Calculated properties

Within r2SCAN meta-GGA, Nb3VW4 (space group P4/mmm) is found to have an interband ε2 at 0.5 eV of 49, an interband ε2 at 0.75 eV of 29, an interband ε2 at 1 eV of 26, an interband ε2 at 1.25 eV of 25, an interband ε2 at 1.5 eV of 26 and an interband ε2 at 2 eV of 21.

rhombohedral Ac2At2Sn (space group R-3m, rhombohedral) was studied in r2SCAN+rVV10, where its VB1–VB2 splitting equals 0.00 eV.

Within r2SCAN+U, orthorhombic Ca7Mn6O24SrTi2 (space group Amm2, orthorhombic) is found to have an average electron effective mass of 0.56 mₑ.

Within r2SCAN meta-GGA, trigonal CMo2Pt (space group P-3m1, trigonal) is found to have an intraband plasma frequency of 6.04 eV, an rms Fermi velocity ⟨v_F²⟩^(1/2) of 5.03 ×10⁵ m/s, a bulk resistivity × electron mean free path of 7.30 ×10⁻¹⁶ Ω m², a ħω_p,min of 4.40 eV, a largest principal plasma frequency of 6.71 eV and a resistivity × MFP along the best axis of 6.13 ×10⁻¹⁶ Ω m².

Within r2SCAN meta-GGA, cubic NiPtRhZn (space group F-43m, cubic) is found to have a ⟨V_Bader⟩(Ni) of 10.1 Å³, a ⟨V_Bader⟩(Rh) of 15.2 Å³, a ⟨V_Bader⟩(Pt) of 17.8 Å³ and a ⟨V_Bader⟩(Zn) of 9.9 Å³.

Within r2SCAN meta-GGA, hexagonal BiC2InY4 (space group P-6m2, hexagonal) is found to have a real dielectric function ε1(633 nm) of -0.12 and an imaginary part of the dielectric function at 633 nm of 13.

Within HSE06 hybrid DFT, AgCd2CoF8 (space group Cmmm) is found to have a calculated Eg of 0.07 eV.

Within r2SCAN meta-GGA, RhPdCu6 (space group P4/mmm) is found to have a ΔHf of -0.03 eV/atom.